r2SCAN+rVV10 predicts that the reaction aniline → NHPh* + H* (by N-H scission, opening one of the surface's Si-O bonds) on α-cristobalite SiO2(101) with 4.9 single silanols per nm² (1.63 nm² cell) has a net Bader charge of the reacting Si atom at the TS of 3.31 e, a net Bader charge of the reacting O atom at the TS of -1.55 e, a net Bader charge of the reacting N atom at the TS of -1.45 e and a net Bader charge of the reacting H atom at the TS of 0.60 e.
r2SCAN+rVV10 predicts that the reaction Si-H* + aniline → Si-NHPh* + H2 on β-Si3N4(0001) with 6.0 Si-H/nm² and 6.0 NH/nm² (1.50 nm² of surface per supercell) has a net Bader charge of the reacting Si atom at the TS of 3.15 e and a net Bader charge of the reacting N atom at the TS of -1.40 e.